Calculated properties

[r2SCAN meta-GGA] CuMgPdO₄ (Imma): energy separation to the next valence band of the same spin = 0.00 eV
[r²SCAN+U] DyMn₂O₅ (Pbam): energy separation to the next valence band of the same spin = 0.00 eV